niobium oxide diiodide (NbOI2) [C2], for T = 300 K
functional: r²SCAN+rVV10
50% thermal conductivity accumulation frequency at 100 nm grain size: 72 cm^-1
90% thermal conductivity accumulation frequency at 100 nm grain size: 287 cm^-1

LiU3O8 [Amm2], for T = 600 K
functional: r²SCAN+U
50% thermal conductivity accumulation frequency at 100 nm grain size: 70 cm^-1
90% thermal conductivity accumulation frequency at 100 nm grain size: 257 cm^-1

nickel pyrovanadate (Ni2V2O7) [P21/c], for T = 300 K
functional: r²SCAN+U
50% thermal conductivity accumulation frequency at 100 nm grain size: 81 cm^-1
90% thermal conductivity accumulation frequency at 100 nm grain size: 159 cm^-1

CrRhGeO6 [P42nm], at 600 K
functional: r²SCAN+U
50% thermal conductivity accumulation frequency at 100 nm grain size: 133 cm^-1
90% thermal conductivity accumulation frequency at 100 nm grain size: 261 cm^-1

Cs2Au2SnS4 [Fddd], for T = 300 K
functional: r²SCAN+rVV10
50% thermal conductivity accumulation frequency at 100 nm grain size: 30 cm^-1
90% thermal conductivity accumulation frequency at 100 nm grain size: 88 cm^-1

Ag2In2TeS3 [C2], for T = 300 K
functional: r²SCAN+rVV10
50% thermal conductivity accumulation frequency at 100 nm grain size: 34 cm^-1
90% thermal conductivity accumulation frequency at 100 nm grain size: 90 cm^-1

CuCrHfS4 [Cm], at 600 K
functional: r²SCAN
50% thermal conductivity accumulation frequency at 100 nm grain size: 43 cm^-1
90% thermal conductivity accumulation frequency at 100 nm grain size: 140 cm^-1

CuFeAlO4 [P21], for T = 600 K
functional: r²SCAN+U
50% thermal conductivity accumulation frequency at 100 nm grain size: 77 cm^-1
90% thermal conductivity accumulation frequency at 100 nm grain size: 188 cm^-1

Sc3SbTe3 [I4132], for T = 600 K
functional: r²SCAN+rVV10
50% thermal conductivity accumulation frequency at 100 nm grain size: 57 cm^-1
90% thermal conductivity accumulation frequency at 100 nm grain size: 124 cm^-1

Na2PtO3 [Fddd], for T = 300 K
functional: r²SCAN
50% thermal conductivity accumulation frequency at 100 nm grain size: 88 cm^-1
90% thermal conductivity accumulation frequency at 100 nm grain size: 229 cm^-1

GeIrS [P21/c], for T = 300 K
functional: r²SCAN
50% thermal conductivity accumulation frequency at 100 nm grain size: 86 cm^-1
90% thermal conductivity accumulation frequency at 100 nm grain size: 134 cm^-1

CdZn4O5 [I-4m2], for T = 300 K
functional: r²SCAN
50% thermal conductivity accumulation frequency at 100 nm grain size: 93 cm^-1
90% thermal conductivity accumulation frequency at 100 nm grain size: 183 cm^-1

hollandite-type manganese dioxide, for T = 600 K
functional: r²SCAN+U
50% thermal conductivity accumulation frequency at 100 nm grain size: 156 cm^-1
90% thermal conductivity accumulation frequency at 100 nm grain size: 337 cm^-1

Al2BiSb [I-42d], at 600 K
functional: r²SCAN+rVV10
50% thermal conductivity accumulation frequency at 100 nm grain size: 49 cm^-1
90% thermal conductivity accumulation frequency at 100 nm grain size: 99 cm^-1

wurtzite boron phosphide, for T = 600 K
functional: r²SCAN
50% thermal conductivity accumulation frequency at 100 nm grain size: 266 cm^-1
90% thermal conductivity accumulation frequency at 100 nm grain size: 391 cm^-1

ErBi2O4I [P4/mmm], for T = 300 K
functional: r²SCAN
50% thermal conductivity accumulation frequency at 100 nm grain size: 74 cm^-1
90% thermal conductivity accumulation frequency at 100 nm grain size: 314 cm^-1

Rb2SiS3 [C2/m], at 300 K
functional: r²SCAN+rVV10
50% thermal conductivity accumulation frequency at 100 nm grain size: 37 cm^-1
90% thermal conductivity accumulation frequency at 100 nm grain size: 112 cm^-1

K2BaTa2O7 [I4/mmm], for T = 600 K
functional: r²SCAN
50% thermal conductivity accumulation frequency at 100 nm grain size: 101 cm^-1
90% thermal conductivity accumulation frequency at 100 nm grain size: 368 cm^-1

CuZn2AlSe4 [I-42m], for T = 600 K
functional: r²SCAN
50% thermal conductivity accumulation frequency at 100 nm grain size: 48 cm^-1
90% thermal conductivity accumulation frequency at 100 nm grain size: 98 cm^-1

BeZnGe2As4 [I-4], for T = 300 K
functional: r²SCAN
50% thermal conductivity accumulation frequency at 100 nm grain size: 74 cm^-1
90% thermal conductivity accumulation frequency at 100 nm grain size: 144 cm^-1

AlCrW2O8 [P2/c], for T = 300 K
functional: r²SCAN+U
50% thermal conductivity accumulation frequency at 100 nm grain size: 91 cm^-1
90% thermal conductivity accumulation frequency at 100 nm grain size: 297 cm^-1

beta-tungsten monoboride, for T = 600 K
functional: r²SCAN
50% thermal conductivity accumulation frequency at 100 nm grain size: 117 cm^-1
90% thermal conductivity accumulation frequency at 100 nm grain size: 179 cm^-1

CrHfTaO6 [P42nm], for T = 300 K
functional: r²SCAN+U
50% thermal conductivity accumulation frequency at 100 nm grain size: 91 cm^-1
90% thermal conductivity accumulation frequency at 100 nm grain size: 255 cm^-1

Ca2CuF6 [Cmce], for T = 300 K
functional: r²SCAN
50% thermal conductivity accumulation frequency at 100 nm grain size: 78 cm^-1
90% thermal conductivity accumulation frequency at 100 nm grain size: 250 cm^-1

CuZn2F8 [C2/m], for T = 300 K
functional: r²SCAN
50% thermal conductivity accumulation frequency at 100 nm grain size: 69 cm^-1
90% thermal conductivity accumulation frequency at 100 nm grain size: 287 cm^-1

Mg2InSbO6 [R3], for T = 600 K
functional: r²SCAN
50% thermal conductivity accumulation frequency at 100 nm grain size: 90 cm^-1
90% thermal conductivity accumulation frequency at 100 nm grain size: 188 cm^-1

Ca2NiTiO6 [R-3], at 300 K
functional: r²SCAN+U
50% thermal conductivity accumulation frequency at 100 nm grain size: 183 cm^-1
90% thermal conductivity accumulation frequency at 100 nm grain size: 385 cm^-1

Sr2LaRuO6 [P21/c], for T = 300 K
functional: r²SCAN
50% thermal conductivity accumulation frequency at 100 nm grain size: 62 cm^-1
90% thermal conductivity accumulation frequency at 100 nm grain size: 180 cm^-1

InSb2S4Cl [C2/m], for T = 300 K
functional: r²SCAN+rVV10
50% thermal conductivity accumulation frequency at 100 nm grain size: 43 cm^-1
90% thermal conductivity accumulation frequency at 100 nm grain size: 127 cm^-1

CaY2Se4 [Imma], for T = 300 K
functional: r²SCAN+rVV10
50% thermal conductivity accumulation frequency at 100 nm grain size: 64 cm^-1
90% thermal conductivity accumulation frequency at 100 nm grain size: 152 cm^-1

La2SiO4(CO3) [P-1], for T = 600 K
functional: r²SCAN
50% thermal conductivity accumulation frequency at 100 nm grain size: 67 cm^-1
90% thermal conductivity accumulation frequency at 100 nm grain size: 407 cm^-1

InSiP3 [Pnma], for T = 600 K
functional: r²SCAN
50% thermal conductivity accumulation frequency at 100 nm grain size: 100 cm^-1
90% thermal conductivity accumulation frequency at 100 nm grain size: 243 cm^-1